Computed values

Task: estimate the r²SCAN result for an Au-for-Cd substitution (AuCd) in CdCN$_{2}$ (cadmium cyanamide) (R$\bar{3}$m) (1 out of 8).
Answer: a 3.544 Å, unit-cell edge length c 14.55 Å, mean dopant-site bond length (CN = 6) 2.442 Å and atomic volume change ΔΩ/Ω$_{0}$ 0.360 %

Task: estimate the r²SCAN result for a Ge-for-P substitution (GeP) (site 2 of 2) in Ga$_{3}$Al$_{2}$P$_{3}$Sb$_{2}$ (Cm) (1 out of 9).
Answer: a 7.026 Å, b-axis lattice constant 20.33 Å, unit-cell edge length c 4.043 Å, mean dopant-site bond length (CN = 4) 2.439 Å and atomic volume change ΔΩ/Ω$_{0}$ 0.765 %

Q: What does r²SCAN give for a Li-for-Cd substitution (LiCd) (site 7 of 7) in Cd$_{7}$Se$_{5}$Te$_{2}$ (R3m) (1 out of 21)?
A: The a is 4.393 Å, the unit-cell edge length c is 76.17 Å, the mean dopant-site bond length (CN = 4) is 2.636 Å and the atomic volume change ΔΩ/Ω$_{0}$ is -0.906 %.

Task: estimate the r²SCAN result for Ta$_{3}$B$_{2}$As (P6$_{3}$/mmc).
Answer: a 3.348 Å and unit-cell edge length c 17.12 Å

Q: What does r²SCAN give for a Li-for-Ag substitution (LiAg) in chalcopyrite silver aluminium telluride (1 out of 8)?
A: The a is 6.378 Å, the unit-cell edge length c is 12.06 Å, the mean dopant-site bond length (CN = 4) is 2.761 Å and the atomic volume change ΔΩ/Ω$_{0}$ is -0.252 %.

Task: estimate the r²SCAN result for a Pb-for-Bi substitution (PbBi) in NiBiF$_{5}$ (C2/c) (1 out of 4) (remark: not the ground state).
Answer: a 9.141 Å, b-axis lattice constant 6.629 Å, unit-cell edge length c 7.720 Å, mean dopant-site bond length (CN = 7) 2.426 Å and atomic volume change ΔΩ/Ω$_{0}$ -0.313 %

Task: estimate the r²SCAN result for Hg substituting for Al in AgAlSSe (I212121) (1 in 8).
Answer: a 5.764 Å, b-axis lattice constant 5.944 Å, unit-cell edge length c 10.85 Å, mean dopant-site bond length (CN = 4) 2.582 Å and atomic volume change ΔΩ/Ω$_{0}$ 1.789 %

Q: What does r²SCAN give for Pt2PdAl (P4/mbm)?
A: The a is 5.369 Å and the unit-cell edge length c is 4.106 Å.

Task: estimate the r²SCAN+rVV10 result for a Cl-for-Se substitution (ClSe) in alpha-tin(II) selenide (doped with 6.25% chlorine).
Answer: a 11.79 Å, b-axis lattice constant 4.115 Å, unit-cell edge length c 4.426 Å, mean dopant-site bond length (CN = 3) 2.925 Å and atomic volume change ΔΩ/Ω$_{0}$ -1.650 %

Q: What does r²SCAN give for Fr$_{2}$AsOF$_{5}$ (I4mm)?
A: The a is 6.380 Å and the unit-cell edge length c is 9.631 Å.

Task: estimate the GGA-PBEsol result for a Ru-for-Pt substitution (RuPt) (11-fold site) in Pt$_{2}$Ge (P31m) (1 out of 18).
Answer: a 6.734 Å, unit-cell edge length c 3.498 Å, mean dopant-site bond length (CN = 11) 2.745 Å and atomic volume change ΔΩ/Ω$_{0}$ 0.043 %

Q: What does r²SCAN give for tetragonal BaNi$_{2}$P$_{4}$?
A: The a is 6.509 Å, the unit-cell edge length c is 5.789 Å, the mass density is 5.126 g/cc, the average nearest-neighbor distance is 2.362 Å and the average distance from Ni to its 4 nearest neighbors is 2.205 Å.

Task: estimate the GGA-PBEsol result for a Pr-for-La substitution (PrLa) (site 1 of 2) in La$_{2}$W$_{2}$O$_{9}$ (P$\bar{1}$) (1 out of 4).
Answer: a 6.957 Å, b-axis lattice constant 7.214 Å, unit-cell edge length c 7.342 Å, mean dopant-site bond length (CN = 9) 2.548 Å and atomic volume change ΔΩ/Ω$_{0}$ -0.493 %

Task: estimate the GGA-PBEsol result for Pb$_{2}$Sn$_{2}$SeTe$_{3}$ (R$\bar{3}$m).
Answer: a 4.439 Å, unit-cell edge length c 43.49 Å, mass density 7.475 g/cc, average nearest-neighbor distance 3.114 Å and min. internuclear distance 3.007 Å

Task: estimate the r²SCAN result for Ca$_{3}$ZrPd$_{4}$ (P4/mmm).
Answer: a 3.419 Å, unit-cell edge length c 14.36 Å, mass density 6.305 g/cc, average nearest-neighbor distance 2.943 Å and min. internuclear distance 2.818 Å

Q: What does r²SCAN give for an O-for-N substitution (ON) (site 2 of 2) in Ti$_{8}$Al$_{4}$CN$_{3}$ (P$\bar{3}$m1) (doped with 16.7% oxygen)?
A: The a is 2.994 Å, the unit-cell edge length c is 27.34 Å, the mean dopant-site bond length (CN = 6) is 2.140 Å and the atomic volume change ΔΩ/Ω$_{0}$ is -0.175 %.

Task: estimate the r²SCAN result for Mg7Zn (P-6m2).
Answer: a 6.238 Å and unit-cell edge length c 5.031 Å

Q: What does HSE give for ScSeS (P$\bar{1}$)?
A: The a is 3.890 Å, the b-axis lattice constant is 5.162 Å, the unit-cell edge length c is 6.971 Å, the mass density is 4.032 g/cc, the average nearest-neighbor distance is 2.475 Å and the min. internuclear distance is 2.378 Å.

Q: What does r²SCAN give for a Ta-for-Pt substitution ($\mathrm{Ta_{Pt}}$) in L12 VPt$_{3}$ (1 out of 24)?
A: The a is 3.910 Å, the mean dopant-site bond length (CN = 12) is 2.764 Å and the atomic volume change ΔΩ/Ω$_{0}$ is 0.902 %.

Q: What does r²SCAN give for Mo substituting for Zn in stannite Cu2ZnSiTe4 (I-42m) (1 in 4)?
A: The a is 6.013 Å, the unit-cell edge length c is 11.83 Å, the mean dopant-site bond length (CN = 4) is 2.636 Å and the atomic volume change ΔΩ/Ω$_{0}$ is 0.566 %.

Q: What does r²SCAN give for MgTiCu$_{4}$ (P4/mmm)?
A: The a is 3.095 Å and the unit-cell edge length c is 8.477 Å.

Q: What does r²SCAN give for a Cd-for-Pd substitution (CdPd) in δ-Pd$_{2}$Al$_{3}$ (1 out of 18)?
A: The a is 4.241 Å, the unit-cell edge length c is 5.166 Å, the mean dopant-site bond length (CN = 11) is 2.791 Å and the atomic volume change ΔΩ/Ω$_{0}$ is 1.200 %.

Q: What does GGA-PBEsol give for LaCrF$_{6}$ (Fm$\bar{3}$m)?
A: The a is 8.422 Å.

Q: What does r²SCAN give for an As-for-Pb substitution (AsPb) (9-fold site) in Th$_{5}$Pb$_{4}$ (P6$_{3}$/mcm) (1 out of 16)?
A: The a is 9.783 Å, the unit-cell edge length c is 6.629 Å, the mean dopant-site bond length (CN = 9) is 3.344 Å and the atomic volume change ΔΩ/Ω$_{0}$ is -1.218 %.

Task: estimate the GGA-PBEsol result for a (110) film of Sr2PdCuAs4 (about 8 Å thick (on the ordered crystal's own axes)).
Answer: a 6.360 Å, b-axis lattice constant 16.62 Å, average nearest-neighbor distance 2.582 Å and thickness excluding van der Waals radii 6.588 Å

Task: estimate the GGA-PBEsol result for a Hg-for-Al substitution (HgAl) (next to 8 Cu and 4 Mn) in MnCu$_{4}$ZnAl$_{2}$ (P4/mmm) (1 out of 8).
Answer: a 3.989 Å, unit-cell edge length c 6.394 Å, mean dopant-site bond length (CN = 12) 2.718 Å and atomic volume change ΔΩ/Ω$_{0}$ 1.780 %

Q: What does r²SCAN give for a Tl-for-In substitution (TlIn) (site 2 of 2) in Y$_{2}$ScIn$_{3}$Se$_{6}$ (C2/m) (1 out of 12)?
A: The a is 7.056 Å, the b-axis lattice constant is 12.21 Å, the unit-cell edge length c is 8.043 Å, the mean dopant-site bond length (CN = 6) is 3.289 Å and the atomic volume change ΔΩ/Ω$_{0}$ is 0.190 %.

Q: What does r²SCAN give for MgCu2SnSe4 (I-42m)?
A: The a is 5.797 Å and the unit-cell edge length c is 11.43 Å.
As measured, it has a = 5.721, c = 11.435 Å (tetragonal).

Q: What does r²SCAN give for a Te-for-Se substitution (TeSe) (site 1 of 2) in Y$_{4}$AsSe$_{3}$ (Cmmm) (1 out of 12)?
A: The a is 8.237 Å, the b-axis lattice constant is 11.62 Å, the unit-cell edge length c is 4.097 Å, the mean dopant-site bond length (CN = 6) is 3.064 Å and the atomic volume change ΔΩ/Ω$_{0}$ is 1.444 %.

Task: estimate the r²SCAN+D3(BJ) result for an As-for-Se substitution (AsSe) in TaW$_{3}$S$_{6}$Se$_{2}$ (Pmm2) (1 out of 4).
Answer: a 3.237 Å, b-axis lattice constant 12.52 Å, unit-cell edge length c 5.607 Å, mean dopant-site bond length (CN = 3) 2.543 Å and atomic volume change ΔΩ/Ω$_{0}$ -0.104 %

Task: estimate the r²SCAN result for CuAl5 (P-3m1).
Answer: a 2.810 Å and unit-cell edge length c 13.22 Å

Task: estimate the r²SCAN result for a Ru-for-Ir substitution (RuIr) in MgIrCuAl (F$\bar{4}$3m) (1 out of 8).
Answer: a 6.054 Å, mean dopant-site bond length (CN = 8) 2.615 Å and atomic volume change ΔΩ/Ω$_{0}$ -0.159 %